At the LAK + defect scattering theory level, N substituting for Os in an off-center position in Os2Al3 [#139] (remark: not checked against measurements; spin-orbit coupling would change it) shows an orientationally averaged specific residual resistivity (dilute limit) of 70.0 μΩ cm per at.%.
At the rev-vdW-DF2 level, the dissociation of adsorbed Mo(CH3C(CH2)(CH3)N)((CH3)3CN) into Mo((CH3)3CN)* and CH3C(CH2)(CH3)N* on Mo(111) shows a breaking Mo-N bond distance at the TS of 3.15 angstrom, a magnitude of the TS imaginary frequency with the slab atoms held fixed of 86 cm⁻¹, a Q_ads^TS (Bader, net) of -1.98 e and a ZPE correction to the forward barrier of -0.06 eV.